Calculated properties

GeVTe3 (P-1) | r2SCAN+rVV10 | mean Ge Bader volume 19.5 Å3 | mean V Bader volume 12.6 Å3 | mean Te Bader volume 36.3 Å3
BaSr<sub>2</sub>Pd<sub>9</sub> (R-3m, no. 166) | DFT-r2SCAN | mean Ba Bader volume 23.4 Å3 | mean Sr Bader volume 17.6 Å3 | mean Pd Bader volume 19.7 Å3